Calculated properties

ordered Ga$_{0.6}$Al$_{0.4}$P$_{0.8}$Sb$_{0.2}$ [R3m, rhombohedral], -2.25% (11$\bar{2}$0) biaxial strain, out-of-plane dimension fixed
functional: GGA-PBEsol
optical reflectance for 589 nm light: 35.67 %
n at 589 nm: 3.954
k (589 nm): 0.215
n at 193 nm: 1.212
k (193 nm): 2.766

P [Pm$\bar{3}$m, cubic]
functional: rev-vdW-DF2
remark: doubtful: the k-mesh, or the interpolation on it, may be too coarse
optical reflectance for 589 nm light: 74.91 %
n at 589 nm: 1.857
k (589 nm): 4.631
n at 193 nm: 1.955
k (193 nm): 2.912
experimental value: P (cubic): refractive index = 2.12 (at 589 nm)

SbTeSe$_{3}$ [P2$_{1}$/m, monoclinic], P = 6 GPa
functional: GGA-PBEsol
optical reflectance for 589 nm light: 63.02 %
n at 589 nm: 4.406
k (589 nm): 4.294
n at 193 nm: 1.114
k (193 nm): 1.896

B2 NiTi [Pm$\bar{3}$m, cubic], P = 4 GPa
functional: vdW-DF-cx
optical reflectance for 589 nm light: 34.89 %
n at 589 nm: 3.162
k (589 nm): 1.451
n at 193 nm: 0.835
k (193 nm): 1.910

Cu$_{3}$Sn [P6$_{3}$/mmc, hexagonal]
functional: r²SCAN
optical reflectance for 589 nm light: 60.70 %
n at 589 nm: 2.971
k (589 nm): 3.804
n at 193 nm: 1.274
k (193 nm): 2.067

MgSc$_{4}$Co$_{5}$ [P4/mmm, tetragonal]
functional: r²SCAN
optical reflectance for 589 nm light: 41.23 %
n at 589 nm: 2.229
k (589 nm): 2.178
n at 193 nm: 0.784
k (193 nm): 2.148

BaCoO$_{2}$ [P4/nmm, tetragonal]
functional: GGA-PBEsol
remark: not the ground state
optical reflectance for 589 nm light: 11.27 %
n at 589 nm: 1.874
k (589 nm): 0.434
n at 193 nm: 2.150
k (193 nm): 0.990

Cs$_{3}$WO$_{8}$ [I$\bar{4}$2m, tetragonal]
functional: GGA-PBEsol
optical reflectance for 589 nm light: 8.930 %
n at 589 nm: 1.852
k (589 nm): 0.003
n at 193 nm: 2.068
k (193 nm): 0.771

β-HgS [F$\bar{4}$3m, cubic], ε = +3.6% along [110], all other strain components zero
functional: r²SCAN
optical reflectance for 589 nm light: 26.90 %
n at 589 nm: 2.957
k (589 nm): 0.724
n at 193 nm: 1.781
k (193 nm): 1.352
experimental value: unstrained HgS (F-43m): refractive index = 3.37 (at 589 nm, cation coordination 4, mean if anisotropic)

Rh$_{3}$In$_{4}$ [R$\bar{3}$m, rhombohedral]
functional: DFT-LDA
optical reflectance for 589 nm light: 51.71 %
n at 589 nm: 2.148
k (589 nm): 2.808
n at 193 nm: 1.716
k (193 nm): 2.223

TaCoSi [P$\bar{4}$2m, tetragonal]
functional: r²SCAN
optical reflectance for 589 nm light: 47.57 %
n at 589 nm: 4.709
k (589 nm): 1.826
k (193 nm): 2.913

BaAg2As2 [I4/mmm], +1.6% uniaxial strain along [001]
functional: GGA-PBEsol
optical reflectance for 589 nm light: 38.45 %
n at 589 nm: 2.656
k (589 nm): 1.973
n at 193 nm: 1.376
k (193 nm): 1.833

CaSnO$_{3}$ [R$\bar{3}$, rhombohedral], +1.5% shear deformation between [1$\bar{1}$00] and [11$\bar{2}$0]
functional: HSE06+BSE
optical reflectance for 589 nm light: 11.44 %
n at 589 nm: 2.022

Ta$_{2}$O$_{5}$ [C2/m, monoclinic], P = 12 GPa
functional: HSE06+BSE
optical reflectance for 589 nm light: 16.10 %
n at 589 nm: 2.340
experimental value: Ta2O5 (phase not stated) at ambient pressure: refractive index = 2.24 (single crystal, at 514.5 nm)

Co$_{4}$IrPtNi$_{2}$Al$_{8}$ [Fmm2, orthorhombic], lattice fixed to that of Ru$_{4}$IrPtNi$_{2}$Al$_{8}$
functional: GGA-PBEsol
optical reflectance for 589 nm light: 45.69 %
n at 589 nm: 2.495
k (589 nm): 2.482
n at 193 nm: 1.892
k (193 nm): 2.361

KCd$_{4}$Bi$_{3}$ [P4/mmm, tetragonal]
functional: r²SCAN
optical reflectance for 589 nm light: 50.60 %
n at 589 nm: 3.990
k (589 nm): 2.721
n at 193 nm: 0.548
k (193 nm): 1.748